DFT results

DFT (PBE) gives hexagonal ScCdGe in P6_3mc a ΔEf of -0.32 eV/atom.